Calculated properties

crystal	symmetry	theory	elastic constant (C11) [GPa]	elastic constant (C12) [GPa]	elastic constant (C44) [GPa]	experimental value
Yb	Fm-3m	r2SCAN meta-GGA	24.4	19.3	27.1	C11 18.6 GPa (single crystal), C12 10.4 GPa (single crystal), C44 17.7 GPa (single crystal)